gas-phase reaction Se(SiMe3)2 → Se(SiMe3) + SiMe3 by PBE0-D3(BJ) → r(Se-Si), leaving ligand, reactant geometry 2.290 Å, summed Wiberg-Mayer bond order to the departing ligand 0.94, relaxed force constant of the breaking bond 187 N/m, Bader charge of the leaving ligand in the reactant 0.65 e, non-ZPE-corrected dissociation energy to fragments in their unrelaxed geometries 357 kJ/mol